## monoclinic hafnium oxide (P2<sub>1</sub>/c), N<sub>i</sub>–Ti<sub>Hf</sub> pair, net spin 0 μB at charge -1 and 1 μB at charge -2, in a metastable form at charge -2
HISS + one-dimensional multiphonon theory with HSE06 coupling results
remark: one charge is never the lowest (negative U); one vibration describes it poorly; such values missed their lab check badly, and real capture can be far faster
direct multiphonon capture cross-section at 300 K (electron capture at charge -1): 1.9e-20 cm²